Calculated properties

tetragonal Ga4Eu in I4/mmm, No. 139 | GGA-PBE (remark: doubtful) | electronic DOS in a window of about ±0.4 eV centered on the Fermi energy 0.653 states/eV per atom | spin polarization near EF 61.55 %
molysite (ferric chloride) in R-3, No. 148, two-dimensional crystal, 3 layers | rev-vdW-DF2 (remark: not the ground state) | electron affinity (EA) 7.0 eV
hexagonal molybdenum phosphide, (11-20) face, 9.6 Å film | MACE-MPA-0 (machine-learned potential) | γ_surf 2.2 J m-2
cubic BiK3O3 in P213, No. 198 | MACE-MPA-0 (machine-learned potential) | Hill shear modulus 11.12 GPa | E_Hill 28.80 GPa | elastic stiffness constant C11 35.81 GPa | elastic stiffness constant C12 17.09 GPa | elastic stiffness constant C44 12.48 GPa | νH 0.294
YNbO4 in P2/c, Lu substituting for Y, 1 in 4 | GGA-PBEsol | a-axis lattice constant 5.070 Å | cell length b 5.367 Å | c 5.260 Å | mean dopant–neighbour distance over the 8 closest atoms 2.304 Å | change in average atomic volume -1.246 %
monoclinic SnGeSiN4 in P21/m, No. 11 | GGA-PBEsol (remark: without LO-TO splitting) | ω_max(Γ) 960 1/cm
delta-GaSe in P63mc, sheet, 3 layers | PBE+D3(BJ) | me* 0.13 m₀
4H-cadmium iodide, two-dimensional crystal, 1 layer | r²SCAN+D3(BJ) | ionization potential 6.6 eV